crystal, system, functional, remark, isotropic ⁹¹Zr hyperfine coupling a [MHz]
monoclinic zirconium dioxide, "lanthanum substituting for zirconium (La_Zr), charge 0, spin 1/2, about C1 symmetry, nucleus: Zr with 7 O at 2.03 to 2.47 Å, 2.05 Å from the atom with the most spin", PBEsol on HSE06 geometries, "a lower, rearranged state exists; the isotropic part is numerically unsure by about 3 MHz; the isotropic part lacks core polarization", 9.11